First-principles data

Q: What does DFT (PBE) give for a (110)-oriented film of CoAgAl2 (about 8 Å thick (on the ordered crystal's own axes))?
A: The net spin moment is 0.00 Bohr magnetons per atom.

Task: estimate the DFT (PBEsol) result for LaYCo4Au4As4 (space group Pm, #6).
Answer: net spin moment 0.08 Bohr magnetons per atom

Q: What does DFT (PBE) give for Ni(111) (12.2 Å film) (remark: doubtful)?
A: The net spin moment is 0.64 Bohr magnetons per atom.

Task: estimate the DFT (PBEsol) result for CsCl-type HfCo(110) (13.2 Å film) (remark: not the ground state).
Answer: net spin moment 0.15 Bohr magnetons per atom

Q: What does DFT (PBEsol) give for Ti2Nb2Co3Ru (space group Fmmm)?
A: The net spin moment is 0.50 Bohr magnetons per atom.

Task: estimate the DFT (PBEsol) result for RuCoCu2(11-20) (space group P3m1, #156) (3.9 Å film).
Answer: net spin moment 0.52 Bohr magnetons per atom

Q: What does DFT (PBE) give for the (100) surface of CrTaO4 (space group Cmmm) (6.5 Å film)?
A: The net spin moment is 0.47 Bohr magnetons per atom.

Task: estimate the DFT (PBEsol) result for the (001) surface of Co2NiCu2 (space group Immm) (6.2 Å film).
Answer: net spin moment 0.90 Bohr magnetons per atom

Task: estimate the RPBE result for rutile VO2(001) (space group P4_2/mnm, #136) (7.1 Å film).
Answer: net spin moment 0.20 Bohr magnetons per atom

Task: estimate the DFT (PBEsol) result for Fe2PtNi(110) (space group Pmmm, #47) (8.5 Å film).
Answer: net spin moment 1.66 Bohr magnetons per atom

Task: estimate the rVV10 result for a (001) film of Co (about 10 Å thick, with Cu for the outermost Co) (remark: doubtful).
Answer: net spin moment 1.04 Bohr magnetons per atom

Task: estimate the DFT (r2SCAN) result for TaMoCo6 (space group Amm2, #38) (remark: doubtful).
Answer: net spin moment 0.36 Bohr magnetons per atom

Q: What does vdW-DF-cx give for the (111) surface of L12 Ni3Fe (space group Pm-3m) (6.1 Å film)?
A: The net spin moment is 1.26 Bohr magnetons per atom.

Q: What does DFT (PBE) give for AlFe3Co2Ni2 (space group I4mm, #107)?
A: The net spin moment is 1.50 Bohr magnetons per atom.

Task: estimate the DFT (PBE) result for Co3Cu (space group Pm-3m, #221).
Answer: net spin moment 1.29 Bohr magnetons per atom

Task: estimate the DFT (PBE) result for an ultrathin sheet of SbVTe4.
Answer: net spin moment 0.18 Bohr magnetons per atom